First-principles data

tetragonal Nb$_{2}$FeNiSn$_{2}$ (space group #122) by r²SCAN (remark: without LO-TO splitting) -> top optical phonon 289 cm⁻¹